Simulation summary

[r2SCAN+rVV10] amorphous SiO2 film surface with an areal OH density of 4.1/nm², reaction [C4H10O3P]* + Mo(cht)(CO)3 → [C4H10O3P]Mo(cht)(CO)2* + CO (Mo(cht)(CO)3 = tricarbonyl(cycloheptatriene)molybdenum) at a full inhibitor layer of butylphosphonic acid (bound by BuPO3H2 + OH* → PC4H10O3* + H2O; 3.4 per nm²), less one molecule per cell,, supercell area of 1.45 nm² (remark: not checked against measurements; an unconfirmed saddle; one patch of a glass that a learned potential made; the slab has a lower form): transition-state level, with the zero of energy at the separated reactants = 0.65 eV, barrier height measured from the adsorbed state = 1.29 eV
[rev-vdW-DF2//r2SCAN+rVV10] bare (0001) face of ruthenium, reaction HfCp(NMe2)3 → C11H22HfN3* + H* (by C-H scission; HfCp(NMe2)3 = (cyclopentadienyl)tris(dimethylamido)hafnium) at a full inhibitor layer of butanethiol (bound by BuSH → C4H9S* + ½ H2; 5.7 per nm²), less one molecule per cell,, supercell area of 1.57 nm² (remark: not checked against measurements; a higher saddle may lie on the way; an unconfirmed saddle): transition-state level, with the zero of energy at the separated reactants = 2.05 eV, barrier height measured from the adsorbed state = 2.65 eV, change in transition-state energy on inhibition, inhibited minus uninhibited, most favourable site on each surface = 4.38 eV